Within r2SCAN+SOC, a Sb-on-Ge substitution (Sb_Ge) in Si₄C₃Ge (space group Amm2, no. 38) (1 of 4 replaced) (remark: doubtful: it includes the strain energy of another functional's geometry) is found to have an energy of substitution of 2.02 eV.
Within DFT-PBEsol, a neutral Cd vacancy defect (v_Cd) in ordered Cd₀.₅Hg₀.₅S₀.₅Se₀.₅ (space group R3m, no. 160) (vs. pure elements, 28 atoms/cell) is found to have a formation energy E_f of 3.16 eV.